{"compound": "SrIrCuZn", "space_group": "#160", "system": "neutral missing Sr atom, 32-atom cell", "method": "DFT-HSE06", "average DOS within approximately ±0.4 eV of the Fermi level [states/eV per atom]": 0.326}
{"compound": "Ni6AgS8", "space_group": "R-3", "system": "Br substituting for S (next to 1 Ag and 3 Ni), 1 in 16", "method": "DFT-HSE06", "remark": "doubtful: it includes the strain energy of another functional's geometry", "substitution energy [eV]": 0.0}
{"compound": "La2SnO5", "space_group": "#55", "system": "(100) surface, 9.8 Å film", "method": "PBEsol+D3", "conduction band minimum below the vacuum level [eV]": 3.8}
{"compound": "Ta2CrCo3", "space_group": "#166", "system": "Fe-on-Co substitution, 1 in 12", "method": "DFT-PBEsol", "average DOS within approximately ±0.4 eV of the Fermi level [states/eV per atom]": 1.232}